DFT results

| Compound | Symmetry | Functional | Energy relative to the P-3m1 ordering with 25% unlike pairs [meV/atom] |
|---|---|---|---|
| SrCaO2 | P-3m1 | hybrid DFT (HSE06) | 0.510 |